transition-state theory with Eckart tunneling on PBE0-D3(BJ)//ωB97X-D3(BJ) gives the gas-phase silylation Sc(MeCp)3 + SiH4 → Sc(MeCp)2(SiH3) + MeCpH (MeCpH: 1-methylcyclopentadiene) (remark: not checked against measurements) a log₁₀ of the rate coefficient in cm³ molecule⁻¹ s⁻¹ at 100 °C in the high-pressure limit of -24.0, a log₁₀ of the rate coefficient in cm³ molecule⁻¹ s⁻¹ at 200 °C in the high-pressure limit of -21.7, a log₁₀ of the rate coefficient in cm³ molecule⁻¹ s⁻¹ at 300 °C in the high-pressure limit of -20.3 and a log₁₀ of the rate coefficient in cm³ molecule⁻¹ s⁻¹ at 400 °C in the high-pressure limit of -19.2.